Calculated properties

Sn_4 on Mo(110)-(2×1)-O (0.5 ML, threefold hollow sites), most stable structure located, not reacted with the substrate by r2SCAN+rVV10 (remark: this method missed its lab check; a larger cell may hold a lower, longer shape) -> Eb/n relative to isolated adatoms (positive = attractive) -0.09 eV, energy cost of splitting off one atom as an isolated adatom -0.27 eV, mean adsorption energy per atom relative to free atoms (positive = exothermic) 3.49 eV, E_frag (2 + 2 atoms, fragments adsorbed) -0.36 eV
dissociative electron capture by gaseous MoCl₅(NH₂) to give MoCl₄(NH₂)⁻ and atomic chlorine by CCSD(T)//ωB97X-D3(BJ) (remark: not checked against measurements; some of this molecule's thresholds have a large triples correction) -> 0 K thermochemical threshold energy -2.54 eV